Calculations on antiperovskite tetracobalt nitride (+2.4% uniaxial strain along [111]) with DFT-PBEsol yield a magnetic moment per atom of 1.2 μ_B/atom. Calculations on monoclinic Hf2NbTi3C6 in No. 12 with DFT-r2SCAN yield a cell volume per atom of 11 A^3/atom. Calculations on tetragonal ordered Hf0.5Zr0.5SiO4 in No. 119 (+1.2% uniaxial strain along [100]) with PET-MAD-S 1.6 (machine-learned potential) yield a cell volume per atom of 11 A^3/atom. Calculations on monoclinic CoNiSi2 in No. 4 (+1% uniaxial strain along [001]) with MACE-MPA-0 (machine-learned potential) yield a cell volume per atom of 11 A^3/atom. With DFT-PBEsol, we obtain for a 2D slab of PtSSe (remark: without LO-TO splitting) a maximum zone-center phonon frequency (no LO-TO splitting) of 320 1/cm. With DFT-PBE, we obtain for orthorhombic YZr2Ni3Al3 in No. 44 (+1.2% biaxial strain in the (001) plane) a cell volume per atom of 17 A^3/atom. Calculations on monoclinic BNT (NaBiTi2O6) in No. 12 (-1% biaxial strain in the (100) plane) with DFT-PBE yield a strain-induced change in total energy of 1.601 meV per atom and an average in-plane stress (tensile positive) of -1.448 GPa. Calculations on monoclinic TiNbNO3 in No. 4 with DFT-PBEsol (remark: without LO-TO splitting) yield a maximum zone-center phonon frequency (no LO-TO splitting) of 795 1/cm. Calculations on tetragonal diplatinum silicide (Pt2Si) in No. 139 with PET-OMAD-S (machine-learned potential) (remark: doubtful) yield a lowest q = 0 optical phonon frequency ν_opt (minus sign if imaginary) of 161.7 1/cm. Calculations on orthorhombic zirconium cobalt trihydride (ZrCoH3) in No. 63 with PW91 yield a calculated band gap E_g of 0.0 eV. With PBE+D3(BJ), we obtain for Sb4Se3SI4 in Pm (-2% uniaxial strain along [100]) an a of 8.415 angstrom, a unit-cell parameter b of 4.104 angstrom, a lattice parameter c of 10.41 angstrom, a density ρ of 5.833 g/cm3, a mean nearest-neighbour distance of 2.794 angstrom and a min. Se–1NN distance of 2.642 angstrom. With DFT-PBE, we obtain for monoclinic ordered Sr0.5Ca0.5Zn2Bi2 in No. 10 (remark: doubtful) a density of states N(E) averaged over approximately E_F ± 0.2 eV of 0.067 states/eV per atom.